Computed values

Compound  System  Theory  Remark  Energy of adsorption, negative when adsorption is favorable [eV]
EtSH adsorbed on amorphous SiO2 with 4.1 F per nm²  undissociated, 0.69 molecules/nm²  RPBE-D3//r2SCAN+rVV10  not checked against measurements; one small patch, and a learned potential made the glass; the surface is metastable, as it has a lower form  -0.44
HfCp(NMe2)3 adsorbed on Si(100)-(2×1), with one H on each dimer atom  undissociated, 0.85 molecules/nm²  RPBE-D3//r2SCAN+rVV10  not checked against measurements  -0.62